Calculated properties

Crystal & Symmetry & Theory & Remark & Formation energy [eV/atom] \\
\hline
V3Sn5Ge & C2 & r2SCAN meta-GGA & - & 0.15 \\
Ti2TeSe6 & C2/m & r²SCAN+D3(BJ)+SOC & doubtful: it includes the strain energy of another functional's geometry & -0.83 \\
La3AlO & Cmcm & SevenNet-l3i5 (machine-learned potential) & - & -1.32 \\
copper carbodiimide & Cmcm & SevenNet-l3i5 (machine-learned potential) & - & 0.30 \\
LiCuAg2ZrSe4 & P-42m & LAK & doubtful: it includes the strain energy of another functional's geometry & -0.83 \\
Zr4RuPt3Ge4 & Pm & r2SCAN meta-GGA & - & -1.00 \\
TiNbGaC & P6_3mc & r2SCAN meta-GGA & - & -0.79 \\
Ca3Cu7Mg2 & R-3m & r2SCAN meta-GGA & - & -0.06 \\